Computed values

PtPdSi2 (Pmn21) | PET-OMat-S (machine-learned potential) | average volume per atom: 15.2 A^3/atom
PbSiSb2 (R3m) | PBE+D3 | density of states within about 0.2 eV of the Fermi energy: 0.410 states/eV per atom | average v_F: 6.477 10⁵ m/s
In2GaAlO6 (Cm) | PBE | conduction-band effective mass: 0.22 m_0
gallium monoselenide (GaSe) (C2/m) | optB88-vdW (remark: without LO-TO splitting) | highest optical phonon frequency at Γ: 289 cm^-1; vs measured: GaSe (ε, P-6m2): highest zone-centre phonon = 307.8 cm⁻¹ (single crystal, 298 K, A1', highest Raman-active mode, Raman scattering)
HgP2 (P43212) | PBEsol+D3 | conduction-band effective mass: 0.19 m_0
Mg3CuO4 (Pm-3m), +0.5% biaxial strain parallel to (001) | optB88-vdW | density of states within about 0.2 eV of the Fermi energy: 0.170 states/eV per atom
PdPb2Zn (Pmm2) | PBEsol (remark: doubtful) | average v_F: 8.240 10⁵ m/s
Ba3Ni4Pb4 (I-43m) | PBE | average volume per atom: 25.8 A^3/atom
SnGeS2Se2, sheet, uniaxially strained by +2% along a shortest lattice vector, transverse dimensions unchanged | PBEsol | energy difference ΔE with respect to the unstrained lattice: 3.228 meV/atom | in-plane uniaxial stress (+ tensile, − compressive): 1.342 N/m
Sn2SSe3, sheet | PBEsol | hole effective mass m_h* harmonically averaged over directions: 0.407 m_0
MnFeSb (P4/nmm) | PET-OMat-S (machine-learned potential) | c44: 23.33 GPa | Γ-point frequency of the computational cell's topmost phonon branch: 252.1 cm^-1
2H-Si0.5Ge0.5 | Tersoff (force field) | K_0: 86 GPa
SnPtS4 (C2/m), +3% strain along the [001] axis, no transverse cell relaxation | PBE+D3(BJ) | mean NN distance: 2.462 Å | shortest center-to-vertex distance in the Sn coordination polyhedron: 2.576 Å | maximum distance from Sn to its first-shell neighbors: 2.613 Å
HfMoSe3Te (P3m1), [11-20], [0001] shear strain component = +1.12% | r2SCAN+rVV10 | density of states within about 0.2 eV of the Fermi energy: 0.282 states/eV per atom | energy difference ΔE with respect to the unstrained lattice: 0.094 meV/atom | shear stress τ: 0.099 GPa
KAuH2O2 (Pm) | SevenNet-0 (machine-learned potential) | formation energy: -0.83 eV/atom
InGaSe2 (P-6m2) | HSE06@PBE | calculated electronic band gap: 1.13 eV